DFT results

amorphous InGaZnO_x (In/Ga/Zn molar ratio 1/1/2), In atom (bonded to 6 O; 3.24 Å from the defect) at an O vacancy holding one H (charge -1; as H on metal; the missing O was bonded to 1 Ga and 2 Zn; nearest metals Zn at 1.6 Å, Zn at 1.9 Å, Ga at 2.0 Å, Zn at 2.9 Å and Ga at 3.3 Å) by HSE06 on r2SCAN geometries (remark: such values missed their lab check, which had only other elements; a learned potential made the glass; it may ionize in a larger cell; metals trap two of the electrons, and in HSE06 such forms are almost never as stable as charge +1) => quadrupole coupling constant C_Q of ¹¹⁵In 201 MHz
amorphous InGaZnO$_4$ (a-InGaZnO$_4$), O atom (bonded to 1 In and 2 Ga; 3.24 Å from the defect) at an O vacancy (charge +2; the missing O was bonded to 2 Ga and 1 Zn; nearest metals Zn at 1.9 Å, Ga at 2.1 Å, Ga at 2.7 Å, In at 3.6 Å and Ga at 3.8 Å) by LAK on r2SCAN geometries (remark: such values missed their lab check; a learned potential made the glass; includes a lasting rearrangement of the glass) => ¹⁷O QCC (C_Q) 5.90 MHz